Computed values

Ga4B3Sb7 (R3) was studied in r²SCAN, where its atomic volume equals 23.8 Å³/atom. Within r2SCAN+D3(BJ), Al<sub>2</sub>CuIr (Cmme) (under uniaxial strain of -0.8% in the [010] direction) is found to have an atomic volume of 13.0 Å³/atom. Within SevenNet-l3i5 (machine-learned potential), Pt<sub>2</sub>NiRh<sub>21</sub> (Immm) is found to have an atomic volume of 14.2 Å³/atom. Within HSE06+D3, Te<sub>2</sub>Se (R3m) (+1.2% equibiaxial strain in (0001)) is found to have an atomic volume of 31.2 Å³/atom. Within HSE06, In<sub>3</sub>Pd<sub>2</sub>Y (P6/mmm) is found to have an atomic volume of 21.2 Å³/atom. Within BEEF-vdW, Cu<sub>2</sub>AgCl<sub>4</sub> (P-42m) (1 GPa) is found to have an atomic volume of 24.3 Å³/atom. Rh<sub>5</sub>Cr (P4/mmm) (under uniaxial strain of +1.2% in the [100] direction) was studied in PET-OMat-S (machine-learned potential), where its atomic volume equals 13.7 Å³/atom. Cu2PtNiAl4 (Pmmm) was studied in r2SCAN+rVV10, where its atomic volume equals 12.9 Å³/atom. Within r²SCAN, Ga3Al3Sb2PAs3 (Cm) (-1.5% uniaxial strain along [100]) is found to have an atomic volume of 24.1 Å³/atom. TiW2Al6 (C222) (at 3 GPa) was studied in EAM (force field), where its atomic volume equals 16.8 Å³/atom. Within PBEsol, Cs2NaLaBr2Cl4 (I4/mmm) is found to have an atomic volume of 34.2 Å³/atom. Within SevenNet-l3i5 (machine-learned potential), Ag<sub>3</sub>SCl<sub>2</sub> (Immm) (remark: doubtful: it relaxed to a cell whose proportions differ from the given one's by over 8%) is found to have an atomic volume of 20.8 Å³/atom.